formula; symmetry; case; theory; remark; ¹⁸³W Fermi contact coupling a_iso [MHz]
m-hafnia; -; W–Sc complex (W_Hf–Sc_Hf), charge +2, spin 1/2, about C1 symmetry, nucleus: W with 7 O at 1.85 to 2.25 Å, part of the defect, 3.66 Å from the atom with the most spin; PBEsol on HSE06 geometries; "transition-metal guests' couplings missed their lab check; the PAW potential made test molecules' isotropic parts too large; the isotropic part lacks core polarization"; -2.27
cubic diamond (carbon); -; W substitutional (W_C), charge 0, spin 1, about Td symmetry, nucleus: W with 12 C at 1.86 to 2.59 Å, part of the defect and with the most spin; HSE06; "transition-metal guests' couplings missed their lab check; much of the isotropic part may be the PAW potential's error; the PAW potential made test molecules' isotropic parts too large; the orbital term is left out, and may be large; the isotropic part lacks core polarization; in a test radical the isotropic part was over 25% off the all-electron value"; -80.5
InGaZnO4 (IGZO); P2/m, No. 10; vacancy–W complex (v_Zn–W_In), Ga and Zn ordered in rows, charge 0, spin 1/2, on the In site with 6 O at a mean 2.19 Å, about C1 symmetry, nucleus: W with 7 O at 1.87 to 2.60 Å, part of the defect and with the most spin; DD-PBE0 on HSE06 geometries; "transition-metal guests' couplings missed their lab check; sensitive to the k-mesh; much of the isotropic part may be the PAW potential's error; the PAW potential made test molecules' isotropic parts too large; the orbital term is left out, and may be large; the isotropic part lacks core polarization"; -191
HfZrO4; Pc; N on O's site next to W on Hf's site, polar orthorhombic phase, Hf and Zr in alternate (001) planes, charge 0, spin 1/2, on the O site with 2 Hf and 1 Zr at a mean 2.11 Å, about C1 symmetry, nucleus: W with 1 N at 1.77 Å and 5 O at 1.99 to 2.30 Å, part of the defect and with the most spin; DD-PBE0 on HSE06 geometries; "transition-metal guests' couplings missed their lab check; much of the isotropic part may be the PAW potential's error; the PAW potential made test molecules' isotropic parts too large; the orbital term is left out, and may be large; the isotropic part lacks core polarization"; -204